Compound, Space group, Case, Theory, Remark, Result
bare Mo(110), -, "2,2,6,6-tetramethyl-3,5-heptanedione (enol) adsorbed, 1.54 nm² cell", transition-state theory on r²SCAN+rVV10, -, activation energy for molecular desorption from the Arrhenius equation at 250 °C 3.19 eV; log10 of the prefactor of molecular desorption in s⁻¹ at 250 °C 19.8; log10 of the first-order rate constant for molecular desorption in s⁻¹ at 150 °C -18.2; log10 of the first-order rate constant for molecular desorption in s⁻¹ at 250 °C -10.9; log10 of the first-order rate constant for molecular desorption in s⁻¹ at 350 °C -6.0; log10 of the first-order rate constant for molecular desorption in s⁻¹ at 450 °C -2.5
amorphous InZnO_x (In/Zn = 1/1), -, "O atom (neighbours Zn at 1.93 Å (which has 4 O), Zn at 1.94 Å (4 O), Zn at 1.97 Å (4 O)), non-defective cell, melt-quench realization 1, spectrum broadened by 1 eV, photon energies calibrated using the experimental ZnO peak", LAK with a full core hole on r²SCAN geometries, such values missed their lab check; a learned potential made the glass, "O K-edge absorption onset at a cross section of 0.25 Mb 531.49 eV; centroid energy of the O K-edge absorption spectrum between 528 and 548 eV 538.39 eV; X-ray absorption peak energy Ep (O K edge, 1st of 2 peaks) 533.1 eV; E_peak (O K-edge XAS, 2nd of 2 peaks) 542.3 eV"
amorphous SiO2 with 4.1 OH/nm², -, "band of the umbrella of CH3 bonded to Si (2 modes per cell) at the reacting site after the step O-H* + SiMe3(NMe2) → O-SiMe2(NMe2)* + CH4, slab model with a cell area of 1.5 nm²", rev-vdW-DF2, "such values missed their lab check in r2SCAN+rVV10; one small patch, and a learned potential made the glass; the product may have lower forms", ω_harm (intensity-weighted mean) 1256 cm-1
amorphous InZnO_x (In/Zn = 1/2), -, "Zn atom (neighbours O at 1.93, 1.93 and 1.94 Å; H at 1.78 Å; nearest metal Zn at 3.07 Å; 1.78 Å from the defect) at interstitial H (charge 0; as H on metal; nearest metals Zn at 1.8 Å, Zn at 1.8 Å, In at 3.0 Å, In at 3.1 Å and Zn at 3.2 Å)", HSE06 on r²SCAN geometries, a learned potential made the glass; the structure isn't a minimum in HSE06; this form is never the stable one in HSE06, s-orbital spin population in the atom's PAW sphere -0.008 electrons; on-site p spin magnetisation within the PAW radius 0.021 electrons; d spin density integrated over the atom's PAW sphere 0.044 electrons
amorphous InGaZnO4, -, "O atom (bonded to 1 In and 2 Zn; 3.01 Å from the defect) at an O vacancy (charge 0; the missing O was bonded to 2 In, 1 Ga and 1 Zn; nearest metals Ga at 1.4 Å, In at 2.0 Å, Zn at 2.5 Å, In at 2.7 Å and Zn at 3.2 Å)", r2SCAN, not checked against measurements; a learned potential made the glass; with the core hole its sign may differ, "O 1s BE shift (initial state only) vs. mean O BE of the defect-free film -0.39 eV; ΔEB(O 1s, initial state) with respect to the same site in the defect-free cell 0.29 eV"
Pbcn Hf0.5Zr0.5O2 (011) slab in vacuum (3 cation layers), -, "indices in the a, b, c = 4.9, 5.7, 5.2 Å setting, Hf/Zr alternating plane by plane, adsorbate-free", HSE06 on r²SCAN+rVV10 geometries, not checked against measurements; it may have no barrier to the lower form; only metastable; the k-mesh can miss a band edge, "EA (bulk band edge, higher-vacuum-level surface) 1.56 eV; depth of the bulk conduction band minimum below vacuum on the lower-vacuum-level side 1.11 eV"
Al3Zr, I4/mmm, "O atoms dispersed at random in the lattice interstices, D0_23 structure, 5.8 defects per 100 lattice sites, static lattice, orientationally averaged", r²SCAN + Kubo-Greenwood on PBEsol geometries, not checked against measurements, residual (zero-temperature) resistivity 142 μΩ-cm; residual resistivity per unit defect concentration 25 μΩ cm per % of sites
a free-standing (110) film of 2 cation layers cut from tetragonal (P42/nmc) ZrO2, -, "indexed on a 3.6 × 3.6 × 5.2 Å cell, in-plane lattice relaxed, with areas as cut, bare, held to its symmetry", HSE06 on r²SCAN+rVV10 geometries, "not checked against measurements; the film left that phase as it relaxed, and what it became depends on the search; the k-mesh can miss a band edge", VBM depth below the mean vacuum level of the two faces 6.75 eV; E_vac − E_CBM averaged over both faces 3.67 eV; calculated VBM–CBM gap (counting any surface states) 3.08 eV
Si(001)-(2×1)-Cl surface, -, "reaction GeH4(g) + Cl* → H* + GeH3Cl(g) (exchange with a surface group; the two bonds swap partners) at a surface Si atom, 2.36 nm² simulation cell", rev-vdW-DF2//r²SCAN+rVV10, not checked against measurements, "activation barrier relative to the adsorbed state 1.50 eV; ΔE‡ measured from the infinitely separated reactants 1.39 eV; ΔE‡_rev (adsorbed products) 1.12 eV; max(Ej − Ei) over all states i and later states j of the reaction path, including the desorbed state 1.50 eV"
HCl adsorbed on bare Pt(111), -, "coverage 0.94 per nm², intact", r²SCAN+rVV10, "at best metastable, as a reacted form is lower in r2SCAN+rVV10", closest bonding distance of adsorbate Cl to surface Pt 2.76 angstrom; largest Δd(Cl-H) on adsorption 0.020 angstrom
W substituting for Ti at the 180° domain wall on (100) in tetragonal PbTiO3, -, "a and b fixed to the SrTiO3 lattice, q = +2, defect site (0.5, 0.5, 0.5) in the paraelectric reference cell, 65 Å² of wall per defect", r²SCAN on r²SCAN+rVV10 geometries, "not checked against measurements; uncorrected for its images' field, which can attract the wall", "defect-to-DW binding energy (positive means attraction) 0.039 eV; defect energy offset between the two domains, magnitude 0.001 eV"
"ZrCl4 adsorbed on NH2/NH3-terminated GaN(0001), 3 NH2 and 1 NH3 per 4 top Ga atoms", -, molecularly adsorbed at 0.95 per nm², r²SCAN+rVV10, the slab has an unscreened polarization field, "closest bonding distance of adsorbate Zr to surface N 2.32 angstrom; minimum H-bond length, surface N-H···Cl (H···acceptor distance) 2.21 angstrom; largest Δd(Zr-Cl) on adsorption 0.202 angstrom"
reaction Rh(EtCp)(cod)(g) + 81/2 H2O2(g) → Rh(s) + 15 CO2(g) + 51 H2O(g), -, "cod: 1,5-cyclooctadiene", ωB97M-V with measured sublimation enthalpies, this method missed its lab check, enthalpy change of the reaction at 298 K -132.02 eV
gaseous Zr(NH2)(NMe2)⁻, -, "doublet, anion of: amido(dimethylamido)zirconium", ωB97X-D3(BJ), -, ZPVE 2.821 eV
the reaction CH2NH* → CH2N* + H* on Co(0001), -, -, r²SCAN+rVV10//rev-vdW-DF2, the same calculation in rev-vdW-DF2 missed its lab check, "forward barrier Ea,fwd, referenced to the adsorbed reactant 0.88 eV; apparent activation energy relative to the gas-phase reactant -0.82 eV"
aqueous cleavage of the Ge-O bond of Ge(OH)3-OSiH3 (a cluster model of SiGe's oxide) by HF2⁻ with NH4⁺, -, "1 M pre-complexed etchant, +3 explicit H2O, associative route", ωB97M-V/C-PCM//B3LYP-D4, this method missed its lab check; the vibrations don't confirm a saddle, Gibbs energy of activation at 25 °C taken as the largest increase from the reactants or any preceding minimum 27.7 kJ mol⁻¹; log10 of the pseudo-first-order Eyring rate constant per bond in s⁻¹ at 25 °C and 1 mol/L preassociated etchant 7.9
beta-Si3N4, -, "tin incorporated on the silicon sublattice, charge state 0, orientational average", HSE06 (partly with r²SCAN force constants) + T-matrix and Boltzmann transport, "the same calculation in r2SCAN missed its lab check; may not be converged in the phonon mesh; rough, as it's largely extrapolated to long waves; this method makes the pure crystal's conductivity far too high", lattice thermal conductivity at 300 K for a defect concentration of 1 × 10²¹ cm⁻³ 23.7 W m-1 K-1
NH3-promoted aqueous-phase hydrolysis of the Ti-O linkage in the Ti(OH)3-OTi(OH)3 cluster representing TiO2, -, "1 M etchant, +3 explicit H2O, hydrolytic cleavage", ωB97M-V/C-PCM//B3LYP-D4, "this method missed its lab check; includes the metal's uptake of water; the metal may hold too few waters; forms with a further bridge, which can be much lower, were left out", "G_rel of the reactant complex (RC) at 25 °C, with the infinitely separated reactants set to zero -3.9 kJ mol⁻¹; G(TS) − ΣG(isolated reactants) for Ti–O bond cleavage at 25 °C 32.0 kJ mol⁻¹; product-complex free energy at 25 °C, referenced to the free reactants 15.1 kJ mol⁻¹"
monoclinic HfO2, -, "nickel incorporated on the hafnium sublattice, net charge -2, spin quantum number 1, approx. C1 local symmetry", HSE06, -, total spin population on the Hf atoms 0.01 electrons; total spin population on the Ni atoms 1.77 electrons; total spin population on the O atoms 0.22 electrons
gaseous Hf(NMe2)2(OH)⁻, -, "singlet, anion of: bis(dimethylamido)(hydroxo)hafnium", ωB97X-D3(BJ), -, Hf–N distance (center to ligand) 2.076 angstrom; distance between Hf and O 1.986 angstrom; θ_N-Hf-N 111 °; min ∠N-Hf-O 118 °; maximum N-Hf-O angle 123 °
reaction HBr* → Br* + H* on N-terminated ε-TaN(10-11), -, -, rev-vdW-DF2, this method missed its lab check; the saddle is mainly another motion than the bond's breaking, "forward barrier Ea,fwd, referenced to the adsorbed reactant 0.13 eV; apparent activation energy relative to the gas-phase reactant -0.72 eV"
(010) 180° domain wall in orthorhombic Pca21 Hf0.857La0.071Ta0.071O2, -, "tetragonal mode changing sign across the wall, no offset between polar layers, locally Pbca, one random occupation of a 168-site cell", r²SCAN on r²SCAN+rVV10 geometries, not checked against measurements, "EDW -40 mJ/m²; mean barrier for the wall to move one step, held flat (with oxygen crossing the cation plane) 292 mJ/m²"
4H-Ag, P63/mmc, -, r2SCAN, not checked against measurements, PDOS_Ag-s(EF)/ΣPDOS(EF) 53 %; Ag p-orbital share of the PDOS at EF 30 %; Ag d-state weight in the summed PDOS at EF 17 %
amorphous In-Ga oxide (In:Ga = 3:1), -, "O atom (bonded to 4 In at 2.07 to 2.60 Å), defect-free, quenched sample 1", LAK on r²SCAN geometries, such values missed their lab check; a learned potential made the glass, ¹⁷O quadrupole coupling constant (C_Q) 3.72 MHz